{"compound": "Mg2Cu2Se3", "space_group": "R-3m", "system": "temperature: 300, bands: hse06, carriers: holes, doping: 19", "method": "phonons at Γ and the response to a field (r²SCAN+rVV10)", "ε_static as supplied to AMSET": 17.9, "effective polar optical phonon energy [meV]": 30}
{"compound": "Th3As4", "space_group": "I-43d", "system": "temperature: 600, bands: hse06, carriers: holes, doping: 19", "method": "phonons at Γ and the response to a field (r²SCAN)", "ε_static as supplied to AMSET": 34.1, "effective polar optical phonon energy [meV]": 24}
{"compound": "LaH3", "space_group": "P6_3cm", "system": "temperature: 300, bands: hse06, carriers: holes, doping: 19", "method": "phonons at Γ and the response to a field (r²SCAN)", "ε_static as supplied to AMSET": 15.0, "effective polar optical phonon energy [meV]": 108}
{"compound": "SnIn2K2O6", "space_group": "C2/m", "method": "phonons at Γ and the response to a field (r²SCAN)", "ε_static as supplied to AMSET": 8.4, "effective polar optical phonon energy [meV]": 54}
{"compound": "CuAu-ordered AlCuSe2", "space_group": "P-4m2", "system": "temperature: 300, carriers: holes, doping: 19", "method": "r²SCAN", "ε_static as supplied to AMSET": 8.9, "effective polar optical phonon energy [meV]": 39, "longitudinal elastic modulus (AMSET input) [GPa]": 114}
{"compound": "Ca2MgTe2I2", "space_group": "R-3m", "system": "temperature: 300, carriers: holes, doping: 19", "method": "phonons at Γ and the response to a field (r²SCAN+rVV10)", "ε_static as supplied to AMSET": 9.5, "effective polar optical phonon energy [meV]": 29}
{"compound": "BeMgGeSe4", "space_group": "I-4", "system": "temperature: 300, carriers: holes, doping: 19", "method": "phonons at Γ and the response to a field (r²SCAN+rVV10)", "ε_static as supplied to AMSET": 8.3, "effective polar optical phonon energy [meV]": 37}
{"compound": "PdGeS3", "space_group": "Pmma", "system": "temperature: 300, carriers: holes, doping: 19", "method": "phonons at Γ and the response to a field (r²SCAN+rVV10)", "ε_static as supplied to AMSET": 9.0, "effective polar optical phonon energy [meV]": 25}
{"compound": "Tl2TeO3", "space_group": "P3", "system": "temperature: 300, carriers: holes, doping: 19", "method": "phonons at Γ and the response to a field (r²SCAN+rVV10)", "ε_static as supplied to AMSET": 14.4, "effective polar optical phonon energy [meV]": 24}
{"compound": "PdCuRbSe5", "space_group": "P2_1/m", "method": "phonons at Γ and the response to a field (r²SCAN)", "ε_static as supplied to AMSET": 11.3, "effective polar optical phonon energy [meV]": 12}
{"compound": "pyrite FeS2", "system": "temperature: 300, carriers: holes, doping: 19", "method": "phonons at Γ and the response to a field (r²SCAN+rVV10)", "ε_static as supplied to AMSET": 18.6, "effective polar optical phonon energy [meV]": 54}
{"compound": "YHPo", "space_group": "P-6m2", "system": "temperature: 300, bands: hse06, carriers: holes, doping: 19", "method": "phonons at Γ and the response to a field (r²SCAN)", "ε_static as supplied to AMSET": 17.6, "effective polar optical phonon energy [meV]": 39}
{"compound": "HoKS2", "space_group": "P6_3/mmc", "system": "temperature: 300, carriers: holes, doping: 19", "method": "phonons at Γ and the response to a field (PBEsol)", "ε_static as supplied to AMSET": 12.2, "effective polar optical phonon energy [meV]": 35}